compound; system; functional; remark; result
SiO2 on (110)-oriented Si; "Si atom (bonded to 3 O at 1.62 to 1.64 Å and 1 Si at 2.43 Å; 1.4 Å from the defect's centre; 3.6 Å into the amorphous SiO2 from the interface) at an O vacancy (charge 0; 3.4 Å into the amorphous SiO2 from the interface) in a stack"; r2SCAN ΔSCF on HSE06 geometries; "atoms' shifts narrowly missed their lab check; one small model of the interface; the frozen core made Si's shifts 12% too large in test molecules"; Si 2p core-level shift relative to the same atom in the defect-free structure -0.66 eV
aqueous reaction [Fe(H2O)6]3+ + C6H6NO63- ⇄ [Fe(C6H6NO6)(H2O)2] + 4 H2O; ligand, in any protonation state: nitrilotriacetate; PBE0-D3(BJ)/SMD//B3LYP-D4 with no outer waters; "the same calculation in ωB97M-V/SMD missed its lab check; the method's mean absolute error on like measurements is 10.0 log units"; log stability constant (log₁₀ K) at 25 °C 52.5